- Ti<sub>5</sub>Si<sub>3</sub> (pentatitanium trisilicide) in P6<sub>3</sub>/mcm, #193, cleavage along the (0001) plane, Mn5Si3-type structure, cut between atomic planes 1.28 Å apart, with Ti outermost on one side and Ti and Si on the other: r²SCAN+rVV10 on r²SCAN geometries (remark: not checked against measurements; r2SCAN probably overstates the clean faces' magnetism) ideal work of separation to form two surfaces relaxed with (1×1) periodicity 4.48 J/m^2, sum of the unrelaxed surface energies of the two cleavage faces (γ<sub>1</sub> + γ<sub>2</sub>) 4.72 J/m^2, σ<sub>max</sub> of the rigid traction–separation curve (estimated at the r²SCAN peak position) 28.0 GPa
- cubic yttrium oxide, complex formed by a nitrogen atom occupying an oxygen lattice site and an yttrium vacancy, charge +1, C1 symmetry, local vibrational mode: the 3rd highest of 3 found about its light atoms: r2SCAN (remark: the defect has a further local mode, which wasn't calculated; may lie within the host's longitudinal optical band) fraction of the mode's kinetic energy on one O atom 1.38 Å from the defect N atom 0.43, fraction of the mode's kinetic energy on one O atom 1.36 Å from the defect N atom 0.41, mode kinetic energy fraction on the defect N 0.11
- amorphous indium gallium oxide with an atomic In:Ga ratio of 1:1, In atom (bonded to 6 O; 3.60 Å from the defect) at an O vacancy (charge +2; the missing O was bonded to 2 In and 1 Ga; nearest metals In at 2.3 Å, In at 2.4 Å, Ga at 3.3 Å, In at 3.4 Å and In at 3.6 Å): r2SCAN (remark: not checked against measurements; a learned potential made the glass; without the cell's charged background, about 0.2 eV higher per unit of positive charge; with the core hole its sign may differ) initial-state In 1s core-level binding energy shift relative to the In average in the defect-free film 0.17 eV, initial-state contribution to the In 1s binding energy shift, referenced to the same atom with no defect present -0.04 eV
- amorphous gallium zinc oxide with an atomic Ga:Zn ratio of 1:2, Zn atom (neighbours O at 1.93, 1.94 and 2.00 Å; H at 1.69 Å; nearest metal Ga at 2.90 Å; 1.69 Å from the defect) at interstitial H (charge -1; as H on metal; nearest metals Zn at 1.7 Å, Ga at 1.8 Å, Ga at 2.7 Å, Zn at 2.8 Å and Zn at 3.0 Å): r2SCAN (remark: such values missed their lab check; a learned potential made the glass; usually not the lowest form at this charge; includes a lasting rearrangement of the glass) C_Q (e²qQ/h) of ⁶⁷Zn 12.4 MHz, quadrupole asymmetry parameter η 0.80
- the transition state of the gas-phase ligand exchange Ni(CH2CHCH2)Cp + SiCl4 → NiCpCl + SiCl3CH2CHCH2, singlet path: ωB97X-D3(BJ) absolute frequency of the imaginary mode 107 cm⁻¹, bond length d_Ni–Si of the additional bond between the two reacting species 2.32 Å, Mayer bond order of the extra nickel–silicon bond connecting the two reactant fragments 0.48, q<sub>Hirshfeld</sub> (first reactant fragment) 0.28 e
- aqueous cleavage of the Si-O bond of Si(C<sub>6</sub>H<sub>5</sub>)(OH)<sub>2</sub>-OSiH<sub>3</sub> (a cluster model of a low-k film or a silane's monolayer) by HF with H<sub>3</sub>O⁺, 3 further explicit waters, etchant at 1 mol/L, its parts already together, associative path: ωB97M-V/SMD//B3LYP-D4 (remark: this method missed its lab check; the change with temperature is unreliable) overall free-energy barrier ΔG‡ (80 °C, largest climb from the reactants or any earlier minimum) 64.1 kJ mol⁻¹, lg(k/s⁻¹) per bond from Eyring theory at 80 °C and c(preassociated etchant) = 1 mol/L 3.4
- GaSb (space group F-43m) doped with 5.5×10²⁰ cm⁻³ Sn occupying 3.12% of the Ga sublattice, periodic array of neutral dopants, at the undoped r2SCAN+rVV10 lattice, no spin-orbit coupling: LAK on r²SCAN geometries (remark: not checked against measurements) impurity potential seen by electrons 0.14 eV from E<sub>C</sub> at a crystal momentum transfer of 0.89 Å⁻¹ (rms matrix element × V<sub>cell</sub>) 32 eV Å³
- bare Ir(111), C atom (bonded to 3 H and N; one of 8 alike) of intact adsorbed Zr(NMe2)4, coverage 0.98 per nm²: r²SCAN ΔSCF on r²SCAN+rVV10 geometries (remark: not checked against measurements) core-level C 1s binding-energy shift (relative to C bonded to 3 H and N in gaseous Zr(NMe2)4, a mean over 8 such atoms, after adding the adsorbate-free surface's work function) -0.69 eV, initial-state part of the C 1s shift (relative to C bonded to 3 H and N in gaseous Zr(NMe2)4, a mean over 8 such atoms, after adding the adsorbate-free surface's work function) 1.59 eV, final-state (screening) part of the C 1s shift (relative to C bonded to 3 H and N in gaseous Zr(NMe2)4, a mean over 8 such atoms, after adding the adsorbate-free surface's work function) -2.28 eV
- bare (0001)-oriented β-Si<sub>3</sub>N<sub>4</sub> surface, band of the C-H stretch of CH3 bonded to N (the lower in wavenumber of 2 such; one mode per cell) at the reacting site after the step SiMe3(NMe2) → SiMe3* + NMe2*, 1.5 nm² cell: r²SCAN+rVV10 (remark: the product may have lower forms) mean bond distance of the stretching bonds 1.100 Å, Cartesian harmonic force constant k coupling the two atoms along their bond 27.2 eV/Å²
- bare C54-phase TiSi<sub>2</sub>(001), surface Ti atom (bonded to 8 Si, and to O of the adsorbate; 0.1 Å above the adsorbate-free surface's top heavy atom; one of 2 alike) beside intact adsorbed Si(OEt)4, coverage 0.64 per nm²: r²SCAN ΔSCF on r²SCAN+rVV10 geometries (remark: its lab check passed, but had no case like this; the thin slab distorts; the surface is metastable, as it has a lower form) XPS chemical shift of Ti 2p3/2 from the substrate component 0.85 eV, initial-state part of BE(Ti 2p3/2) − BE(substrate Ti 2p3/2) 1.14 eV, screening component of the substrate-referenced titanium 2p3/2 binding-energy shift -0.29 eV
- solid Zr(C5Me5)2H2, molecular crystal, space group P21212, 8 formula units per primitive cell: PBE0-D4//rev-vdW-DF2 (remark: the same calculation in rev-vdW-DF2 missed its lab check on differences between like compounds) static sublimation energy without vibrational contributions 100.5 kJ mol⁻¹, ΔH<sub>sub</sub>(298 K) estimated as ΔE<sub>static</sub> − 2RT 95.5 kJ mol⁻¹, D4 dispersion correction to the static sublimation energy 114.1 kJ mol⁻¹
- an α-In2Se3-type monolayer of Al2Se3 in its polar form, the polar form is taken with its fourfold metal below and sixfold above, in an applied vertical field D/ε0, positive upward, atoms held fixed, steps are vacuum above minus below, without the applied field's own drop: r²SCAN+rVV10 (remark: not checked against measurements) potential step at an applied field of 2 V/nm -380.4 mV